TASK on r2SCAN+rVV10 geometries run on a shorted capacitor of polar (Pca21) Hf0.5Zr0.5O2 (111) between Pt(111) electrodes, 6 cation planes thick, ordered alloy, fcc Pt strained to fit the film, abrupt single-domain model, polarization counted from cubic fluorite, with W in place of all the outermost cations and 1 O added for each outermost cation at its top interface, polarized toward the top interface (remark: not checked against measurements; an electrode reconstructed; the film became distorted at an interface; an electrode reconstructed in the reference capacitor) finished: ΔΦ_Bn (top interface, vs. stoichiometric interface) = -0.63 eV
LDA on r2SCAN+rVV10 geometries run on shorted parallel-plate capacitor made of (0001)-oriented WZ Al0.67Sc0.33N and (111)-oriented, titanium-terminated TiN electrodes, 8 cation planes thick, ordered alloy with zigzag chains of the rarer cation, rock-salt TiN strained to fit the film, single domain, with 1/3 F added for each outermost cation at its top interface, polarized toward the top interface (remark: not checked against measurements; the electrode is strained by up to 5.6%) finished: ΔΦ_Bn (top interface, vs. stoichiometric interface) = -0.50 eV
r2SCAN+rVV10 run on short-circuited RuAl(110)/Hf0.5Zr0.5O2(001)/RuAl(110) capacitor with a ferroelectric Pca2_1 film, 8 cation planes thick, ordered alloy, CsCl-type RuAl strained to the film, abrupt single-domain model, polarization referenced to cubic fluorite, 1/2 O added per outermost cation at the top interface, P pointing toward the top interface (remark: not checked against measurements) finished: ΔΦ_Bn (top interface, vs. stoichiometric interface) = -0.04 eV
r2SCAN+rVV10 run on a shorted capacitor of wurtzite AlN (0001) between Pt(111) electrodes, 8 cation planes thick, fcc Pt strained to fit the film, abrupt single-domain model, with 1/3 H added for each outermost cation at its top interface, polarized away from the top interface (remark: not checked against measurements; an electrode reconstructed; an electrode reconstructed in the reference capacitor) finished: ΔΦ_Bn (top interface, vs. stoichiometric interface) = -0.13 eV
RPBE on r2SCAN+rVV10 geometries run on short-circuited CoSi2(001)/Hf0.5Zr0.5O2(001)/CoSi2(001) capacitor with a ferroelectric Pca2_1 film and Si-terminated electrodes, 8 cation planes thick, ordered alloy, fluorite-type CoSi2 strained to fit the film, abrupt single-domain model, polarization counted from cubic fluorite, with 1/2 N added for each outermost cation at its top interface, polarized toward the top interface (remark: not checked against measurements; the electrode is strained by up to 5.1%) finished: ΔΦ_Bn (top interface, vs. stoichiometric interface) = -0.48 eV
RPBE on r2SCAN+rVV10 geometries run on shorted metal-ferroelectric-metal structure of Pca2_1 Hf0.5Zr0.5O2(001) with Ti-terminated TiN(111) as top and bottom electrodes, 8 cation planes thick, ordered alloy, rock-salt TiN strained to fit the film, abrupt single-domain model, polarization counted from cubic fluorite, with Y in place of all the outermost cations and 1/2 O removed for each outermost cation at its top interface, polarized away from the top interface (remark: not checked against measurements; the film became distorted at an interface; the reference film became distorted at an interface) finished: ΔΦ_Bn (top interface, vs. stoichiometric interface) = 0.87 eV
PBEsol on r2SCAN+rVV10 geometries run on shorted metal-ferroelectric-metal structure of Pca2_1 Hf0.5Zr0.5O2(001) with Ta-terminated TaN(111) as top and bottom electrodes, 8 cation planes thick, ordered alloy, rock-salt TaN strained to fit the film, abrupt single-domain model, polarization counted from cubic fluorite, with 1 O removed for each outermost cation at its top interface, polarized away from the top interface (remark: not checked against measurements; an electrode reconstructed in the reference capacitor) finished: ΔΦ_Bn (top interface, vs. stoichiometric interface) = 0.44 eV
PBEsol on r2SCAN+rVV10 geometries run on Mo/o-ZrO2/Mo stack in short circuit ((001)-oriented Pca2_1 film, (110)-oriented metal), 8 cation planes thick, bcc Mo strained to fit the film, abrupt single-domain model, polarization counted from cubic fluorite, with 1/2 O added for each outermost cation at its top interface, polarized away from the top interface (remark: not checked against measurements) finished: ΔΦ_Bn (top interface, vs. stoichiometric interface) = -0.14 eV